crystal	case	method	remark	electron affinity χ [eV]
ordered Mg₀.₅Cd₀.₅Cl₂	2D sheet, uniaxially strained in-plane by +2%, normal to a shortest lattice vector	DFT-HSE06	-	3.06
Mg₂PBr	2D sheet	DFT-HSE06	doubtful	3.32
Bi2SSeTe	sheet	DFT (LDA)	doubtful	5.19
SnSr₅O₆	2D sheet	DFT-PBE	doubtful	0.97
Mo₃S₄Se₂	2D sheet	DFT-PBE	doubtful	3.72
InScSb₂Se₆	2D sheet	HSEsol	doubtful	4.51
ordered W₀.₅Mo₀.₅Se₂	2D sheet	DFT-PBEsol	-	3.70
InGaSeTe	sheet	DFT (LDA)	doubtful	4.76
Sn₂MgO₃	2D sheet	DFT-PBE	-	2.61
BiSbS₃	2D sheet	DFT-HSE06	doubtful	5.11
W2S3Se	sheet	DFT (LDA)	doubtful	3.76
ordered Sn₀.₃₇₅Ge₀.₆₂₅S₀.₃₇₅Se₀.₆₂₅	2D sheet	DFT-PBEsol	doubtful	4.05
indium(I) chloride	2D sheet	PW91	-	2.41
MnCdCl₄	2D sheet, +3.6% in-plane biaxial strain	PW91	-	4.58
MnPS3	sheet, on the lattice of MnPSe3	optB86b-vdW	-	5.39
zinc tungstate	2D sheet	DFT-PBE	-	4.01
antimony telluride	2D sheet	HSE06@PBE	-	3.91
GeSSe	2D sheet, uniaxially strained in-plane by +1.2%, normal to a shortest lattice vector	DFT-HSE06	doubtful	5.50
As2Te3	sheet, -1.5% uniaxial strain along a shortest lattice vector	DFT-HSE06	-	3.80
tin disulfide	2D sheet	DFT-HSE06	-	4.92
aluminum nitride	2D sheet, uniaxial Δa/a0 = +0.8%, with a the shortest lattice vector	DFT-PBE	-	2.44
InSbTe₃	2D sheet, +0.75% in-plane biaxial strain	PBEsol+D3+SOC	doubtful	4.57
Hg₃AsSe₄I	2D sheet	DFT-PBEsol	doubtful	3.88
Al₆Se₅S	2D sheet	DFT-PBE	-	3.86